First-principles data

LDA gives trigonal Re7Ta3 in P3m1 a D(E) averaged from about 0.2 eV below to about 0.2 eV above EF of 0.928 states/eV per atom.

PBEsol gives cubic GeV3 in Pm-3m (using the Nb3Ge cell parameters) a D(E) averaged from about 0.2 eV below to about 0.2 eV above EF of 1.489 states/eV per atom.

rev-vdW-DF2 predicts that ReNbTe4 in P3m1 (at 6 GPa) has a D(E) averaged from about 0.2 eV below to about 0.2 eV above EF of 0.572 states/eV per atom.

PBEsol predicts that tetragonal O6OsTc in P4/mmm (uniaxial [001] strain of +0.5%) has a D(E) averaged from about 0.2 eV below to about 0.2 eV above EF of 0.299 states/eV per atom, an elastic strain energy of 0.546 meV atom⁻¹ and a σ_uniaxial (tensile > 0) of 2.865 GPa.

rev-vdW-DF2 gives trigonal MoNbSeTe3 in P3m1 (using the MoVSeTe3 cell parameters) a D(E) averaged from about 0.2 eV below to about 0.2 eV above EF of 0.654 states/eV per atom.

r2SCAN predicts that tetragonal GeLaMg in I41md has a D(E) averaged from about 0.2 eV below to about 0.2 eV above EF of 0.695 states/eV per atom.

r2SCAN+SOC predicts that hexagonal Ir5La in P6/mmm has a D(E) averaged from about 0.2 eV below to about 0.2 eV above EF of 1.192 states/eV per atom.

AM05 gives monoclinic B7CCrV in Pm a D(E) averaged from about 0.2 eV below to about 0.2 eV above EF of 0.114 states/eV per atom.

PW91 gives cubic CuMgZn2 in Fm-3m a D(E) averaged from about 0.2 eV below to about 0.2 eV above EF of 0.233 states/eV per atom and a mean Fermi velocity ⟨vF⟩ of 12.40 10⁵ m/s.

PBEsol+D3(BJ) predicts that Li2PbIn in Fm-3m (remark: doubtful) has a D(E) averaged from about 0.2 eV below to about 0.2 eV above EF of 0.308 states/eV per atom and a mean Fermi velocity ⟨vF⟩ of 11.53 10⁵ m/s.

PBEsol predicts that tetragonal Cu2Zn in I4/mmm has a D(E) averaged from about 0.2 eV below to about 0.2 eV above EF of 0.282 states/eV per atom.

PBE predicts that Hf4CAs4 in I4/mmm (remark: doubtful) has a D(E) averaged from about 0.2 eV below to about 0.2 eV above EF of 0.177 states/eV per atom.